Simulation summary

Within r2SCAN-D4/SMD//B3LYP-D4, the aqueous cleavage of the In-O bond of In(OH)2(H2O)-OIn(OH)2(H2O) (a cluster model of In2O3) by HO2⁻ (keeping its O-O bond) (3 further explicit waters, etchant at 1 mol/L, a path on which the metal first binds the new group) (remark: this method missed its lab check; no saddle was found, so a constrained structure stands in for it; includes the metal's uptake of water; the metal may hold too few waters; forms with a further bridge, which can be much lower, were left out) is found to have a Gibbs energy of the first transition state relative to the separated reactants (In-O forms, 25 °C) of -59.6 kJ/mol.
Within ωB97M-V/C-PCM//B3LYP-D4, the aqueous cleavage of the Si-Si bond of Si(SiH3)2F-SiH3 (a cluster model of silicon) by HF (3 further explicit waters, etchant at 1 mol/L, associative path) (remark: this method missed its lab check; in ωB97M-V/SMD it lies below a neighboring minimum, so is no barrier from that side) is found to have a Gibbs energy of the first transition state relative to the separated reactants (Si-F forms and H transfer, 25 °C) of 47.0 kJ/mol.
the aqueous cleavage of the Ge-F bond of [GeF5-F]²⁻ by OH⁻ (with 3 extra water molecules treated explicitly, 1 mol L⁻¹ etchant, via a dissociative pathway) was studied in ωB97M-V/SMD//B3LYP-D4 (remark: this method missed its lab check; no saddle was found, so a constrained structure stands in for it; continuum solvation is poor at so high a charge), where its Gibbs energy of the first transition state relative to the separated reactants (Ge-F breaks, 25 °C) equals 139.0 kJ/mol and its Gibbs energy of the second transition state relative to the separated reactants (Ge-O forms and H transfer, 25 °C) equals 142.7 kJ/mol.
the cleavage of the Ge–O bond by aqueous HF$_{2}$⁻ in the GeF$_{3}$-OGe(OH)$_{3}$ cluster model of GeO$_{2}$ (3 additional explicit H₂O, etchant at 1 mol L⁻¹, associative reaction path) was studied in LC-ωPBE-D3(BJ)/SMD//B3LYP-D4 (remark: this method missed its lab check; no saddle was found, so a constrained structure stands in for it; in ωB97M-V/SMD it lies below a neighboring minimum, so is no barrier from that side), where its Gibbs energy of the first transition state relative to the separated reactants (Ge-F forms and H transfer, 25 °C) equals 15.9 kJ/mol.
Within ωB97M-V/SMD//B3LYP-D4, oxidative attack by aqueous peroxyacetic acid on the Ge–H bond of the Ge model cluster Ge(GeH$_{3}$)$_{2}$F-H (stepwise oxidation mechanism, 3 additional explicit waters, etchant concentration 1 mol/L) (remark: this method missed its lab check; no saddle was found, so a constrained structure stands in for it) is found to have a Gibbs energy of the first transition state relative to the separated reactants (Ge-O forms, 25 °C) of 29.0 kJ/mol.
Within LC-ωPBE-D3(BJ)/SMD//B3LYP-D4, the aqueous-phase hydrolysis of the Ge-O linkage by water in the GeCl$_{3}$-OGeH$_{3}$ cluster representing GeO$_{2}$ (pure water, 3 explicit water molecules added, via the associative pathway) (remark: this method missed its lab check; the vibrations don't confirm a saddle) is found to have a Gibbs energy of the first transition state relative to the separated reactants (Ge-O forms, 25 °C) of 36.8 kJ/mol and a Gibbs energy of the fourth transition state relative to the separated reactants (Ge-O breaks, 25 °C) of 43.7 kJ/mol.
the attack of H$_{2}$SO$_{4}$(aq) that breaks the Si–N bond of Si(NHSiH$_{3}$)$_{3}$-NH$_{2}$ (a cluster representing silicon nitride) (explicit solvation by 3 extra waters, 1 molar etchant in preassociated form, associative channel) was studied in r2SCAN-D4/SMD//B3LYP-D4 (remark: this method missed its lab check; in ωB97M-V/SMD it lies below a neighboring minimum, so is no barrier from that side), where its Gibbs energy of the first transition state relative to the separated reactants (Si-O forms and H transfer, 25 °C) equals -7.2 kJ/mol.
Within DLPNO-CCSD(T)/CBS//B3LYP-D4 plus ωB97M-V/SMD solvation, the silicon wet-etch step in which aqueous HF breaks the Si-O bond of the model cluster SiH$_{2}$(SiH$_{3}$)-OH (3 additional explicit H₂O, etchant at 1 mol L⁻¹, associative reaction path) (remark: this method missed its lab check; in ωB97M-V/SMD it lies below a neighboring minimum, so is no barrier from that side) is found to have a Gibbs energy of the first transition state relative to the separated reactants (Si-F forms and 2 H transfers, 25 °C) of 71.2 kJ/mol and a Gibbs energy of the second transition state relative to the separated reactants (2 H transfers, 25 °C) of 69.2 kJ/mol.
Si(OH)$_{2}$F–OSiH$_{3}$ + H$_{3}$O⁺(aq) (Si–O acid hydrolysis, SiO$_{2}$ cluster model) (1 further explicit water, etchant at 1 mol/L, associative path) was studied in ωB97M-V/C-PCM//B3LYP-D4 (remark: this method missed its lab check; in ωB97M-V/SMD it lies below a neighboring minimum, so is no barrier from that side; with so few waters the separated reactants lie too high, so the etchant seems too reactive), where its Gibbs energy of the first transition state relative to the separated reactants (Si-O forms and H transfer, 25 °C) equals 68.2 kJ/mol.
Within ωB97M-V/SMD//B3LYP-D4, the aqueous oxidation of the Si-Ge bond of SiH3-GeH3 (a cluster model of SiGe) by H2O2 (3 further explicit waters, etchant at 1 mol/L, multistep oxidation) (remark: this method missed its lab check; in ωB97M-V/SMD it lies below a neighboring minimum, so is no barrier from that side) is found to have a Gibbs energy of the first transition state relative to the separated reactants (Si-O forms and 2 H transfers, 25 °C) of 101.7 kJ/mol.
SiH(SiH$_{3}$)$_{2}$-F + OH⁻ (Si-F cleavage in water, cluster model of halogen-etched Si) (3 additional explicit H₂O, etchant at 1 mol L⁻¹, associative reaction path) was studied in ωB97M-V/SMD//B3LYP-D4 (remark: this method missed its lab check; in ωB97M-V/SMD it lies below a neighboring minimum, so is no barrier from that side), where its Gibbs energy of the first transition state relative to the separated reactants (Si-O forms and 2 H transfers, 25 °C) equals 31.0 kJ/mol.
Within PBE0-D3(BJ)/SMD//B3LYP-D4, wet-chemical oxidation of the Si-H bond in SiF$_{3}$-H with an aqueous H$_{2}$O$_{2}$ solution (stepwise oxidation mechanism, 3 additional explicit waters, etchant concentration 1 mol/L) (remark: this method missed its lab check; no saddle was found, so a constrained structure stands in for it; in ωB97M-V/SMD it lies below a neighboring minimum, so is no barrier from that side) is found to have a Gibbs energy of the first transition state relative to the separated reactants (Si-O forms and H transfer, 25 °C) of 26.7 kJ/mol.
the Si-Si bond oxidation step in aqueous H$_{2}$O$_{2}$ for SiHF-Si on a (100)-like edge of a ten-atom cage cluster cut from bulk Si and terminated with H (stepwise oxidation mechanism, 3 additional explicit waters, etchant concentration 1 mol/L) was studied in r2SCAN-D4/SMD//B3LYP-D4 (remark: this method missed its lab check; in ωB97M-V/SMD it lies below a neighboring minimum, so is no barrier from that side), where its Gibbs energy of the first transition state relative to the separated reactants (Si-O forms and H transfer, 25 °C) equals 33.6 kJ/mol.
the aqueous cleavage of the Ge-Si bond of Ge(SiH3)2F-SiH3 (a cluster model of SiGe) by water (3 further explicit waters, in pure water, associative path) was studied in r2SCAN-D4/SMD//B3LYP-D4 (remark: this method missed its lab check; no saddle was found, so a constrained structure stands in for it), where its Gibbs energy of the first transition state relative to the separated reactants (Ge-O forms, 25 °C) equals 34.9 kJ/mol.
the Si–O bond-breaking reaction in aqueous HF$_{2}$⁻ etching of SiGe oxide, modeled by the SiF$_{3}$-OGe(OH)$_{3}$ cluster (3 additional explicit H₂O, etchant at 1 mol L⁻¹, associative reaction path) was studied in ωB97M-V/SMD//B3LYP-D4 (remark: this method missed its lab check; no saddle was found, so a constrained structure stands in for it), where its Gibbs energy of the first transition state relative to the separated reactants (Si-F forms, 25 °C) equals 14.9 kJ/mol.
the aqueous-phase hydrolysis of the Ge-Si linkage by water in the Ge(SiH$_{3}$)(OH)$_{2}$-SiH$_{3}$ cluster representing SiGe (pure water, 3 explicit water molecules added, via the associative pathway) was studied in LC-ωPBE-D3(BJ)/SMD//B3LYP-D4 (remark: this method missed its lab check; in ωB97M-V/SMD it lies below a neighboring minimum, so is no barrier from that side), where its Gibbs energy of the first transition state relative to the separated reactants (Ge-O forms and 2 H transfers, 25 °C) equals 99.0 kJ/mol and its Gibbs energy of the third transition state relative to the separated reactants (2 H transfers, 25 °C) equals 155.0 kJ/mol.
Within r2SCAN-D4/SMD//B3LYP-D4, aqueous Si–Si hydrolysis of the silicon model cluster Si(OH)$_{3}$–SiH$_{2}$OH (pure water, 3 explicit water molecules added, via the associative pathway) (remark: this method missed its lab check; in ωB97M-V/SMD it lies below a neighboring minimum, so is no barrier from that side) is found to have a Gibbs energy of the first transition state relative to the separated reactants (Si-O forms and 2 H transfers, 25 °C) of 66.7 kJ/mol and a Gibbs energy of the second transition state relative to the separated reactants (H transfer, 25 °C) of 70.6 kJ/mol.
the Ge–N bond-breaking step in wet etching of surface-oxidized germanium nitride by aqueous HF with H$_{3}$O⁺ (Ge(OH)$_{3}$-NH$_{2}$ cluster) (explicit solvation by 3 extra waters, 1 molar etchant in preassociated form, associative channel) was studied in ωB97M-V/C-PCM//B3LYP-D4 (remark: this method missed its lab check; in ωB97M-V/SMD it lies below a neighboring minimum, so is no barrier from that side), where its Gibbs energy of the first transition state relative to the separated reactants (Ge-F forms and H transfer, 25 °C) equals -21.6 kJ/mol.
the aqueous oxidation of the Si-Si bond of Si(SiH3)2F-SiH3 (a cluster model of silicon) by HO2⁻ (3 further explicit waters, etchant at 1 mol/L, multistep oxidation) was studied in LC-ωPBE-D3(BJ)/SMD//B3LYP-D4 (remark: this method missed its lab check; no saddle was found, so a constrained structure stands in for it), where its Gibbs energy of the first transition state relative to the separated reactants (Si-O forms, 25 °C) equals 24.7 kJ/mol.
the aqueous oxidation of the Si-Si bond of SiH-Si under the dimer of a nine-atom cage cut from Si(100) and capped with H (a cluster model of silicon) by HO2⁻ (stepwise oxidation mechanism, 3 additional explicit waters, etchant concentration 1 mol/L) was studied in r2SCAN-D4/SMD//B3LYP-D4 (remark: this method missed its lab check; the vibrations don't confirm a saddle), where its Gibbs energy of the first transition state relative to the separated reactants (Si-O forms, 25 °C) equals 28.3 kJ/mol.
the aqueous cleavage of the Si-O bond of SiF3-OSi(CH3)3 (a cluster model of a silylated oxide or low-k film) by acid hydrolysis with H3O⁺ (3 additional explicit H₂O, etchant at 1 mol L⁻¹, associative reaction path) was studied in r2SCAN-D4/SMD//B3LYP-D4 (remark: this method missed its lab check; no saddle was found, so a constrained structure stands in for it), where its Gibbs energy of the first transition state relative to the separated reactants (Si-O forms, 25 °C) equals 53.7 kJ/mol.
Within r2SCAN-D4/SMD//B3LYP-D4, hydrolytic Si–N scission mediated by aqueous H$_{3}$PO$_{4}$ in a Si(NH$_{2}$)$_{2}$(OH)-NHSiH$_{3}$ cluster representing silicon nitride (3 additional explicit H₂O, etchant at 1 mol L⁻¹, associative reaction path) (remark: this method missed its lab check; the vibrations don't confirm a saddle) is found to have a Gibbs energy of the first transition state relative to the separated reactants (Si-O forms, 25 °C) of 5.9 kJ/mol.
H$_{3}$PO$_{4}$-assisted hydrolysis of the Si–O bond in the SiO$_{2}$ cluster model Si(OH)$_{3}$-OSi(OH)F$_{2}$ in aqueous solution (3 additional explicit H₂O, etchant at 1 mol L⁻¹, associative reaction path) was studied in ωB97M-V/SMD//B3LYP-D4 (remark: this method missed its lab check; in ωB97M-V/SMD it lies below a neighboring minimum, so is no barrier from that side), where its Gibbs energy of the first transition state relative to the separated reactants (Si-O forms, 25 °C) equals 38.2 kJ/mol, its Gibbs energy of the second transition state relative to the separated reactants (H transfer, 25 °C) equals 72.1 kJ/mol and its Gibbs energy of the third transition state relative to the separated reactants (Si-O breaks and H transfer, 25 °C) equals 66.0 kJ/mol.
Within DLPNO-CCSD(T)/CBS//B3LYP-D4 plus ωB97M-V/SMD solvation, H$_{3}$O⁺-promoted acid hydrolysis of the Si-Br bond of the halogen-etched Si model cluster SiH$_{2}$(SiH$_{3}$)-Br in water (3 additional explicit H₂O, etchant at 1 mol L⁻¹, associative reaction path) (remark: this method missed its lab check; no saddle was found, so a constrained structure stands in for it; probably too high, as the hydronium must stay beside the bond) is found to have a Gibbs energy of the first transition state relative to the separated reactants (Si-O forms, 25 °C) of 56.9 kJ/mol.
Within PBE0-D3(BJ)/SMD//B3LYP-D4, the splitting of WO$_{2}$(OH)-OWO$_{2}$OH (model cluster for WO$_{3}$) at its W–O bond by aqueous HF with two etchant molecules taking part (3 extra explicit H2O, [preassociated etchant] = 1 M, via initial coordination of the entering group to the metal) (remark: this method missed its lab check; in ωB97M-V/SMD it lies below a neighboring minimum, so is no barrier from that side; includes the metal's uptake of water; the metal may hold too few waters; forms with a further bridge, which can be much lower, were left out) is found to have a Gibbs energy of the first transition state relative to the separated reactants (W-F forms, 25 °C) of 11.4 kJ/mol.
the reaction of Si(OH)$_{3}$-OPO(OH)$_{2}$ (phosphosilicate glass model cluster) with liquid water to break the Si–O bond (pure water, 3 explicit water molecules added, via the associative pathway) was studied in ωB97M-V/SMD//B3LYP-D4 (remark: this method missed its lab check; in ωB97M-V/SMD it lies below a neighboring minimum, so is no barrier from that side), where its Gibbs energy of the first transition state relative to the separated reactants (Si-O forms, 25 °C) equals 10.6 kJ/mol.
Ge–Ge bond scission in GeH$_{2}$(GeH$_{3}$)-GeH$_{3}$ (Ge cluster model) by aqueous HF$_{2}$⁻ in the presence of NH$_{4}$⁺ (3 additional explicit water molecules, 1 M preassociated etchant, direct pathway without adduct formation) was studied in PBE0-D3(BJ)/SMD//B3LYP-D4 (remark: this method missed its lab check; no saddle was found, so a constrained structure stands in for it; in ωB97M-V/SMD it lies below a neighboring minimum, so is no barrier from that side), where its Gibbs energy of the first transition state relative to the separated reactants (Ge-F forms, Ge-Ge breaks and H transfer, 25 °C) equals 155.8 kJ/mol and its Gibbs energy of the second transition state relative to the separated reactants (Ge-F forms, 25 °C) equals 155.5 kJ/mol.
Within LC-ωPBE-D3(BJ)/SMD//B3LYP-D4, the aqueous oxidation of the Si-Si bond of SiF-Si at a corner of a ten-atom cage cut from silicon and capped with H, as on a (111) face (a cluster model of silicon) by peracetic acid (stepwise oxidation mechanism, 3 additional explicit waters, etchant concentration 1 mol/L) (remark: this method missed its lab check; in ωB97M-V/SMD it lies below a neighboring minimum, so is no barrier from that side) is found to have a Gibbs energy of the first transition state relative to the separated reactants (Si-O forms and H transfer, 25 °C) of 73.4 kJ/mol.
Within PBE0-D3(BJ)/SMD//B3LYP-D4, aqueous Ge-Sn oxidation by CH3CO3H (GeSn cluster model: GeF$_{3}$-SnH$_{3}$) (stepwise oxidation mechanism, 3 additional explicit waters, etchant concentration 1 mol/L) (remark: this method missed its lab check; no saddle was found, so a constrained structure stands in for it) is found to have a Gibbs energy of the first transition state relative to the separated reactants (Sn-O forms, 25 °C) of 45.9 kJ/mol.
Within ωB97M-V/SMD//B3LYP-D4, Ge–Si bond cleavage in GeH(SiH$_{3}$)F-SiH$_{3}$ (a cluster model of SiGe) by HF in aqueous solution (3 additional explicit H₂O, etchant at 1 mol L⁻¹, associative reaction path) (remark: this method missed its lab check; in ωB97M-V/SMD it lies below a neighboring minimum, so is no barrier from that side) is found to have a Gibbs energy of the first transition state relative to the separated reactants (Ge-F forms and 2 H transfers, 25 °C) of 37.0 kJ/mol.
Within LC-ωPBE-D3(BJ)/SMD//B3LYP-D4, the aqueous oxidation of the Si-Si bond of SiH(SiH3)F-SiH3 (a cluster model of silicon) by H2O2 (3 further explicit waters, etchant at 1 mol/L, multistep oxidation) (remark: this method missed its lab check; in ωB97M-V/SMD it lies below a neighboring minimum, so is no barrier from that side) is found to have a Gibbs energy of the first transition state relative to the separated reactants (Si-O forms and H transfer, 25 °C) of 36.3 kJ/mol.
the cleavage of the Si–Ge bond by aqueous OH⁻ in the SiH$_{2}$F-GeH$_{3}$ cluster model of SiGe (3 additional explicit H₂O, etchant at 1 mol L⁻¹, associative reaction path) was studied in PBE0-D3(BJ)/SMD//B3LYP-D4 (remark: this method missed its lab check; no saddle was found, so a constrained structure stands in for it; in ωB97M-V/SMD it lies below a neighboring minimum, so is no barrier from that side), where its Gibbs energy of the first transition state relative to the separated reactants (Si-O forms and H transfer, 25 °C) equals 31.5 kJ/mol.